First-principles data

Formula; Symmetry; Case; Method; Remark; Result
tetragonal InGaP2; P-4m2; with the lattice vectors of InGaAs2; PBEsol; -; lowest ω_opt(Γ) (< 0 if imaginary) 85.04 cm⁻¹
Pd3Ir3GeSi2; P-6; -; MACE-MPA-0 (machine-learned potential); -; compression modulus 216 GPa
Ge5Si9; R3m; +1.5% biaxial strain in the (10-10) plane; PBE; -; volume per atom 22.0 Å3/atom
HAlO2; -; isolated sheet, -1.2% in-plane uniaxial strain perpendicular to the shortest lattice vector; PBEsol; -; me* 0.66 mₑ
WPtS4; -; isolated sheet; PBE+SOC; -; electronic density of states near the Fermi level (within about 0.2 eV) 0.461 states/eV per atom
Ti2S3Se; P3m1; -; LDA; doubtful; electronic density of states near the Fermi level (within about 0.2 eV) 0.277 states/eV per atom
TiCoSi; P-62m; +0.5% biaxial strain in the (0001) plane; SevenNet-0 (machine-learned potential); -; lowest ω_opt(Γ) (< 0 if imaginary) 104.6 cm⁻¹
monoclinic ZnCdGa4Se8; C2; with the lattice vectors of ZnCdAl4Se8; r²SCAN; -; me* 0.17 mₑ
rhombohedral Al2PAs; R3m; +2.4% biaxial (0001) strain at constant perpendicular cell length; GW (G₀W₀@PBE); -; calculated VBM–CBM gap 2.14 eV
hexagonal BaAuBi; P63/mmc; -; PBEsol+D3(BJ); doubtful: it includes the strain energy of another functional's geometry; formation energy per atom -0.79 eV atom⁻¹
monoclinic MgCdZn2Se4; Pm; -0.8% biaxial strain parallel to (001); PBE; -; "strain energy 0.985 meV/atom; average in-plane normal stress (+ tensile, − compressive) -0.675 GPa"
monoclinic Li4ZrCO6; C2; under an applied pressure of 16 GPa; r²SCAN; -; volume per atom 9.0 Å3/atom
hexagonal close-packed Ni; -; +3% biaxial strain parallel to (0001); PBEsol; without LO-TO splitting; highest Γ-point phonon frequency 306 cm⁻¹
monoclinic Si2GeSn; Cm; uniaxial strain ε = -0.5% along [100]; MACE-MPA-0 (machine-learned potential); -; "strain energy 0.117 meV/atom; σ (uniaxial, tension positive) -0.309 GPa"
antifluorite Rb2Se; -; +1.6% biaxial strain parallel to (110); r²SCAN+D3(BJ)-ATM; -; static relative permittivity 5.7
Nb3P; I-42m; at 5 GPa; PBEsol; -; volume change -2.279 %
hexagonal ScMg2Se3F; P-6m2; -1.5% biaxial strain parallel to (0001); WC; -; volume per atom 18.0 Å3/atom
tetragonal Sr2MnFeO6; P4/mmm; -; PBE; -; highest spin magnetic moment among all atomic sites 2.880 μ_B
GeS; -; sheet, +1% biaxial strain in its plane; SevenNet-0 (machine-learned potential); without LO-TO splitting; highest Γ-point phonon frequency 230 cm⁻¹
cubic HfZr3S8; P-43m; -; MACE-MPA-0 (machine-learned potential); -; lowest ω_opt(Γ) (< 0 if imaginary) 11.34 cm⁻¹
hexagonal BN; P-6m2; -; vdW-DF-C09; -; lowest ω_opt(Γ) (< 0 if imaginary) 62.75 cm⁻¹
Fe2PtNi5; Pmmm; -; PBE; -; formation energy per atom -0.12 eV atom⁻¹
rhombohedral CdMnSe2; R-3m; uniaxial strain ε = +1.5% along [0001]; PBEsol; -; volume per atom 21.2 Å3/atom
orthorhombic W2IrPt; Pmm2; -; r²SCAN; -; volume per atom 15.1 Å3/atom